Computed values

Task: estimate the DFT (r2SCAN) result for Y2RhCu3Ge4 in P-4m2.
Answer: volume-normalised absorption cross-section of a small spherical particle in water over 400–700 nm 17 μm²/μm³ and volume-normalised absorption cross-section of a small spherical particle in water over 700–1350 nm 6.2 μm²/μm³

Task: estimate the DFT (r2SCAN) result for cubic Laves phase Co$_2$Lu in Fd$\bar{3}$m, no. 227.
Answer: volume-normalised absorption cross-section of a small spherical particle in water over 400–700 nm 15 μm²/μm³ and volume-normalised absorption cross-section of a small spherical particle in water over 700–1350 nm 3.7 μm²/μm³

Task: estimate the DFT (r2SCAN) result for PtPd$_2$Ge$_2$ in Cmc2$_1$, no. 36.
Answer: volume-normalised absorption cross-section of a small spherical particle in water over 400–700 nm 18 μm²/μm³ and volume-normalised absorption cross-section of a small spherical particle in water over 700–1350 nm 4.7 μm²/μm³

Task: estimate the DFT (r2SCAN) result for SnNi$_2$Ho$_6$ in Immm, no. 71.
Answer: volume-normalised absorption cross-section of a small spherical particle in water over 400–700 nm 18 μm²/μm³ and volume-normalised absorption cross-section of a small spherical particle in water over 700–1350 nm 5.7 μm²/μm³

Task: estimate the DFT (r2SCAN) result for Ga$_4$Cu$_2$Sc$_3$ in C2/m, no. 12.
Answer: volume-normalised absorption cross-section of a small spherical particle in water over 400–700 nm 17 μm²/μm³ and volume-normalised absorption cross-section of a small spherical particle in water over 700–1350 nm 5.2 μm²/μm³

Q: What does DFT (r2SCAN) give for BiInPd$_2$ in P4/mmm, no. 123?
A: The volume-normalised absorption cross-section of a small spherical particle in water over 400–700 nm is 16 μm²/μm³ and the volume-normalised absorption cross-section of a small spherical particle in water over 700–1350 nm is 5.6 μm²/μm³.

Q: What does DFT (r2SCAN) give for Sn$_6$Mg$_5$ in Immm, no. 71?
A: The volume-normalised absorption cross-section of a small spherical particle in water over 400–700 nm is 17 μm²/μm³ and the volume-normalised absorption cross-section of a small spherical particle in water over 700–1350 nm is 0.60 μm²/μm³.

Task: estimate the DFT (r2SCAN) result for Au$_2$Pd$_3$Mg$_2$ in C2/m, no. 12.
Answer: volume-normalised absorption cross-section of a small spherical particle in water over 400–700 nm 22 μm²/μm³ and volume-normalised absorption cross-section of a small spherical particle in water over 700–1350 nm 5.7 μm²/μm³

Task: estimate the DFT (r2SCAN) result for Sn$_3$Pd$_4$RhSr$_2$ in P$\bar{4}$m2, no. 115.
Answer: volume-normalised absorption cross-section of a small spherical particle in water over 400–700 nm 29 μm²/μm³ and volume-normalised absorption cross-section of a small spherical particle in water over 700–1350 nm 6.0 μm²/μm³

Task: estimate the DFT (r2SCAN) result for Ba3Pd4Au4 in I-43m.
Answer: volume-normalised absorption cross-section of a small spherical particle in water over 400–700 nm 21 μm²/μm³ and volume-normalised absorption cross-section of a small spherical particle in water over 700–1350 nm 4.0 μm²/μm³

Q: What does r2SCAN+rVV10 give for La$_4$P$_2$TeS in P2/m, no. 10?
A: The volume-normalised absorption cross-section of a small spherical particle in water over 400–700 nm is 8.3 μm²/μm³ and the volume-normalised absorption cross-section of a small spherical particle in water over 700–1350 nm is 21 μm²/μm³.

Q: What does r2SCAN+rVV10 give for CuAuGa2Te4 in I-42m?
A: The volume-normalised absorption cross-section of a small spherical particle in water over 400–700 nm is 6.9 μm²/μm³ and the volume-normalised absorption cross-section of a small spherical particle in water over 700–1350 nm is 3.6 μm²/μm³.

Task: estimate the DFT (r2SCAN) result for ErPdGa2 in Cmcm.
Answer: volume-normalised absorption cross-section of a small spherical particle in water over 400–700 nm 17 μm²/μm³ and volume-normalised absorption cross-section of a small spherical particle in water over 700–1350 nm 5.7 μm²/μm³

Task: estimate the DFT (r2SCAN) result for BiIn$_7$ in I4/mmm, no. 139.
Answer: volume-normalised absorption cross-section of a small spherical particle in water over 400–700 nm 5.1 μm²/μm³ and volume-normalised absorption cross-section of a small spherical particle in water over 700–1350 nm 1.3 μm²/μm³

Task: estimate the DFT (r2SCAN) result for Pt$_4$TaSc in C2/m, no. 12.
Answer: volume-normalised absorption cross-section of a small spherical particle in water over 400–700 nm 11 μm²/μm³ and volume-normalised absorption cross-section of a small spherical particle in water over 700–1350 nm 6.2 μm²/μm³

Q: What does DFT (r2SCAN) give for Ag3As in I4/mmm?
A: The volume-normalised absorption cross-section of a small spherical particle in water over 400–700 nm is 18 μm²/μm³ and the volume-normalised absorption cross-section of a small spherical particle in water over 700–1350 nm is 6.1 μm²/μm³.